{"formula": "tetragonal PbTiO₃", "case": "+2.25% shear strain between [110] and [001]", "xc": "MACE-MPA-0 (machine-learned potential)", "strain energy per atom [meV per atom]": 0.778, "τ_shear [GPa]": 0.762}
{"formula": "He", "sg": "Im3̄m, No. 229", "xc": "HSEsol", "calculated band gap [eV]": 20.33}
{"formula": "Rb₂ZnGeSe₄", "sg": "P4₂/mcm, No. 132", "xc": "HSE06", "calculated band gap [eV]": 1.06}
{"formula": "SnInBiTe₄", "case": "isolated sheet, +3% uniaxial strain along a shortest lattice vector", "xc": "AM05", "remark": "doubtful", "conduction band minimum below the vacuum level [eV]": 4.75}
{"formula": "La₂NiP", "sg": "Pnma, No. 62", "xc": "r2SCAN", "density [g/cm³]": 6.464, "mean nearest-neighbour (NN) spacing [Å]": 2.601, "lattice parameter a [Å]": 7.740, "b-axis lattice constant [Å]": 4.309, "lattice parameter c [Å]": 11.32, "average first-shell bond length around the P site [Å]": 2.368}
{"formula": "Pd4Ag5", "sg": "Immm", "case": "+3% biaxial strain in the (100) plane", "xc": "HSE06", "atomic volume [Å^3/atom]": 16.9}
{"formula": "MnFe₂Co₂", "sg": "Fmm2, No. 42", "xc": "MEAM (force field)", "G_VRH [GPa]": 63.32, "Young's modulus (Voigt–Reuss–Hill average) [GPa]": 170.8, "isotropic Poisson ratio (VRH)": 0.349, "longitudinal wave speed cL in a polycrystal [km s⁻¹]": 5.771, "S-wave velocity of the polycrystalline material [km s⁻¹]": 2.780, "θD from the mean sound velocity [K]": 411.8}
{"formula": "ordered ScTe₀.₇₅Se₀.₂₅", "sg": "Cmmm, No. 65", "case": "Imma order with 42% unlike pairs", "xc": "PET-MAD-S 1.6 (machine-learned potential)", "G_VRH [GPa]": 33.49, "Young's modulus (Voigt–Reuss–Hill average) [GPa]": 86.39, "highest zone-center phonon frequency of the computed cell [cm⁻¹]": 241.9, "energy difference ΔE with respect to the Cmmm ordered configuration [meV per atom]": 0.116, "isotropic Poisson ratio (VRH)": 0.290, "longitudinal wave speed cL in a polycrystal [km s⁻¹]": 4.526}